With PBEsol, we obtain for the (001) surface plane of Ti2IrRh [No. 63] (8.5 Å film) a surface energy of 2.4 J/m2.
Calculations on the (010) surface plane of HfPtSi [No. 11] (7.8 Å film) with r²SCAN yield a surface energy of 2.4 J/m2.
Calculations on the (100) surface plane of CaPd2InGa [No. 129] (6.5 Å film) with HSE06 (remark: doubtful: it includes the strain energy of another functional's geometry) yield a surface energy of 0.9 J/m2.
With PBEsol+D3(BJ), we obtain for the (100) surface plane of In4AlN5 [No. 119] (5.1 Å film) (remark: doubtful: it includes the strain energy of another functional's geometry) a surface energy of 2.0 J/m2.
With PET-OMat-S (machine-learned potential), we obtain for the (11-20) surface plane of AuSn2Sb [No. 166] (4.2 Å film) a surface energy of 0.4 J/m2.
With TM, we obtain for the (100) surface of WPtAu [P4/nmm] (5.5 Å film) (remark: doubtful: it includes the strain energy of another functional's geometry) a surface energy of 2.3 J/m2.
With HSE06, we obtain for the (11-20) surface plane of Na3LaCl6 [No. 148] (10.5 Å film) a surface energy of 0.3 J/m2.
With HSE06, we obtain for the (11-20) surface of CsCaSbCl6 [P312] (3.5 Å film) a surface energy of 0.2 J/m2.
Calculations on the (11-20) surface of Zr3O [P6322] (14.0 Å film) with PBEsol yield a surface energy of 2.3 J/m2.
With PET-OMat-S (machine-learned potential), we obtain for the (110) surface plane of Hf2ZrNi [No. 123] (11.2 Å film) a surface energy of 1.5 J/m2.
With PBEsol, we obtain for the (010) surface plane of TaW4Mo [No. 11] (8.9 Å film) a surface energy of 3.4 J/m2.
With HISS, we obtain for the (101) surface plane of Mg5Pd4In4 [No. 87] (9.9 Å film) (remark: doubtful: it includes the strain energy of another functional's geometry) a surface energy of 1.0 J/m2.
With HSE06, we obtain for the (100) surface plane of V3Mo4 [No. 139] (4.6 Å film) (remark: doubtful: it includes the strain energy of another functional's geometry) a surface energy of 3.5 J/m2.
With LDA, we obtain for the (110) surface plane of Li2CaGe [No. 225] (9.3 Å film) a surface energy of 0.9 J/m2.
Calculations on the (11-20) surface of AgCu3 [R-3m] (5.3 Å film) with AM05 (remark: doubtful: it includes the strain energy of another functional's geometry) yield a surface energy of 1.7 J/m2.
Calculations on the (100) surface plane of CoNi [No. 62] (8.5 Å film) with r2SCAN+rVV10 (remark: doubtful: it includes the strain energy of another functional's geometry) yield a surface energy of 2.7 J/m2.
Calculations on the (100) surface plane of Fr4OCl2 [No. 139] (11.6 Å film) with PBEsol yield a surface energy of 0.1 J/m2.
Calculations on the (10-10) surface plane of V2GaC [No. 194] (12.6 Å film) with MS1 (remark: doubtful: it includes the strain energy of another functional's geometry) yield a surface energy of 3.1 J/m2.
Calculations on the (010) surface of K2VCl3F [Immm] (9.8 Å film) with PBEsol (remark: not the ground state) yield a surface energy of 0.3 J/m2.
With HSE06, we obtain for the (101) surface of Na4SnSe4 [P-421c] (10.8 Å film) (remark: doubtful: it includes the strain energy of another functional's geometry) a surface energy of 0.2 J/m2.
Calculations on the (110) surface of K2CuO2 [I4/mmm] (10.9 Å film) with PBEsol+U (remark: doubtful: it includes the strain energy of another functional's geometry) yield a surface energy of 0.2 J/m2.
Calculations on the (110) surface plane of Ir2PdGa3 [No. 123] (8.2 Å film) with r2SCAN+D3(BJ)+SOC yield a surface energy of 1.9 J/m2.
Calculations on the (100) surface plane of CaYZn4 [No. 71] (8.8 Å film) with PBEsol yield a surface energy of 1.2 J/m2.
Calculations on the (11-20) surface plane of CrWCN [No. 156] (7.0 Å film) with MACE-MPA-0 (machine-learned potential) yield a surface energy of 2.6 J/m2.